Computed values

We ran DFT (r2SCAN) on Sc2Hf in Cm and found that its electrons per atom (filled shells, Sc 3d) is 1.8, its band centre from the Fermi level (filled shells, Sc 3d) is -0.93 eV, its electrons per atom (filled shells, Hf 5d) is 3.2 and its band centre from the Fermi level (filled shells, Hf 5d) is -1.23 eV.
When NbAl₁₂ in Im-3, no. 204 is calculated with DFT (r2SCAN), the electrons per atom (filled shells, Nb 4d) is 4.9, the band centre from the Fermi level (filled shells, Nb 4d) is -2.04 eV, the electrons per atom (filled shells, Al 3p) is 2.0 and the band centre from the Fermi level (filled shells, Al 3p) is -3.68 eV.
We ran DFT (r2SCAN) on CePdGa6 in P4/mmm and found that its electrons per atom (filled shells, Ga 4s) is 1.0, its band centre from the Fermi level (filled shells, Ga 4s) is -6.90 eV, its electrons per atom (filled shells, Ga 4p) is 2.1 and its band centre from the Fermi level (filled shells, Ga 4p) is -3.64 eV.
When La8MgAl7O24 in Pm-3m is calculated with DFT (r2SCAN), the electrons per atom (filled shells, La 5d) is 1.1, the band centre from the Fermi level (filled shells, La 5d) is -2.52 eV, the electrons per atom (filled shells, La 4f) is 0.2, the band centre from the Fermi level (filled shells, La 4f) is -1.53 eV, the electrons per atom (filled shells, Al 3p) is 0.6 and the band centre from the Fermi level (filled shells, Al 3p) is -3.81 eV.
When AgPuBr4 in C2/m is calculated with r2SCAN+rVV10, the electrons per atom (filled shells, Ag 4d) is 9.9, the band centre from the valence band top (filled shells, Ag 4d) is -2.59 eV, the electrons per atom (filled shells, Pu 6d) is 1.9, the electrons per atom (filled shells, Pu 5f) is 5.3, the band centre from the valence band top (filled shells, Pu 5f) is -0.55 eV and the electrons per atom (filled shells, Br 4p) is 5.3.
We ran DFT (r2SCAN) on Ca2Pd7P4 in Pmn21 and found that its electrons per atom (filled shells, Pd 4d) is 9.2, its band centre from the Fermi level (filled shells, Pd 4d) is -3.69 eV, its electrons per atom (filled shells, P 3p) is 3.8 and its band centre from the Fermi level (filled shells, P 3p) is -4.42 eV.
We ran DFT (r2SCAN) on Ca5Pd2Ga in I4/mcm and found that its electrons per atom (filled shells, Pd 4d) is 9.7, its band centre from the Fermi level (filled shells, Pd 4d) is -2.98 eV, its electrons per atom (filled shells, Ga 4s) is 1.7, its band centre from the Fermi level (filled shells, Ga 4s) is -5.69 eV, its electrons per atom (filled shells, Ga 4p) is 3.6 and its band centre from the Fermi level (filled shells, Ga 4p) is -0.99 eV.
We ran r2SCAN+rVV10 on C₈H₁₃N₂O₅P in Pc, no. 7 and found that its electrons per atom (filled shells, C 2p) is 2.8, its band centre from the valence band top (filled shells, C 2p) is -4.92 eV, its electrons per atom (filled shells, H 1s) is 0.6, its band centre from the valence band top (filled shells, H 1s) is -5.29 eV, its electrons per atom (filled shells, P 3p) is 1.3 and its band centre from the valence band top (filled shells, P 3p) is -5.44 eV.
When Mo₆AlSi in Pm-3, no. 200 is calculated with DFT (r2SCAN), the electrons per atom (filled shells, Mo 4d) is 5.3, the band centre from the Fermi level (filled shells, Mo 4d) is -2.90 eV, the electrons per atom (filled shells, Al 3p) is 2.2, the band centre from the Fermi level (filled shells, Al 3p) is -3.37 eV, the electrons per atom (filled shells, Si 3p) is 2.8 and the band centre from the Fermi level (filled shells, Si 3p) is -4.25 eV.
When La₄SnAs₂Se in P2/m, no. 10 is calculated with r2SCAN+rVV10, the electrons per atom (filled shells, La 5d) is 2.0, the electrons per atom (filled shells, La 4f) is 0.1, the band centre from the Fermi level (filled shells, La 4f) is -1.61 eV, the electrons per atom (filled shells, Sn 5s) is 1.4, the band centre from the Fermi level (filled shells, Sn 5s) is -6.49 eV and the electrons per atom (filled shells, Sn 5p) is 3.0.
We ran DFT (r2SCAN) on MgPd₆Pt in P4/mmm, no. 123 and found that its electrons per atom (filled shells, Pd 4d) is 9.3, its band centre from the Fermi level (filled shells, Pd 4d) is -2.60 eV, its electrons per atom (filled shells, Pt 5d) is 9.0 and its band centre from the Fermi level (filled shells, Pt 5d) is -2.81 eV.
We ran DFT (r2SCAN) on Pd8Te2Se in C2/m and found that its electrons per atom (filled shells, Pd 4d) is 9.3, its band centre from the Fermi level (filled shells, Pd 4d) is -2.73 eV, its electrons per atom (filled shells, Te 5s) is 1.7, its band centre from the Fermi level (filled shells, Te 5s) is -12.66 eV, its electrons per atom (filled shells, Te 5p) is 3.9 and its band centre from the Fermi level (filled shells, Te 5p) is -5.09 eV.
When Zn₃V₄(PO₄)₆ in P-1, no. 2 is calculated with r2SCAN+U, the electrons per atom (filled shells, Zn 3d) is 10, the band centre from the valence band top (filled shells, Zn 3d) is -5.38 eV, the electrons per atom (filled shells, V 3d) is 3.1, the band centre from the valence band top (filled shells, V 3d) is -2.16 eV, the electrons per atom (filled shells, P 3p) is 1.0 and the band centre from the valence band top (filled shells, P 3p) is -6.66 eV.
We ran r2SCAN+rVV10 on Cd(H₂PO₄)₂·2H₂O in P2₁/c, no. 14 and found that its electrons per atom (filled shells, Cd 4d) is 10, its band centre from the valence band top (filled shells, Cd 4d) is -5.47 eV, its electrons per atom (filled shells, H 1s) is 0.4, its band centre from the valence band top (filled shells, H 1s) is -7.05 eV, its electrons per atom (filled shells, P 3p) is 1.1 and its band centre from the valence band top (filled shells, P 3p) is -5.20 eV.
We ran DFT (r2SCAN) on Ti₅ON₄ in Immm, no. 71 and found that its electrons per atom (filled shells, Ti 3d) is 2.5, its band centre from the Fermi level (filled shells, Ti 3d) is -3.90 eV, its electrons per atom (filled shells, O 2p) is 5.0, its band centre from the Fermi level (filled shells, O 2p) is -7.58 eV, its electrons per atom (filled shells, N 2p) is 4.2 and its band centre from the Fermi level (filled shells, N 2p) is -5.67 eV.
We ran DFT (r2SCAN) on scheelite SrWO4 in I41/a and found that its electrons per atom (filled shells, W 5d) is 3.1, its band centre from the valence band top (filled shells, W 5d) is -3.47 eV, its electrons per atom (filled shells, O 2p) is 4.9 and its band centre from the valence band top (filled shells, O 2p) is -1.87 eV.